Calculated properties

## OH-terminated amorphous SiO2 (4.1 OH nm⁻²), band of the Si-O stretch of OH bonded to Si (mixed with the bend of OH bonded to Si; motion of the slab's own bonds; one mode per cell) at the reacting site after the step O-H* + (O)2MoCl3* → (O)3MoCl2* + HCl (earlier: MoCl5 binds at O-H and loses Cl as HCl, then the grafted group loses Cl as HCl to another O-H), A_cell = 1.5 nm²
DFT-PBEsol results
remark: such values missed their lab check in r2SCAN+rVV10; one small patch, and a learned potential made the glass; the product may have lower forms
harmonic wavenumber: 1025 cm-1